DFT results

Crystal, Functional, Zero-point contribution to the permeation TS energy with respect to the isolated gas-phase species [eV]
"CH4 (one molecule) on free-standing h-BN monolayer with a mono-H-terminated 13-atom pore (the three rings about one B, 9 rim atoms)", r2SCAN+rVV10, 0.028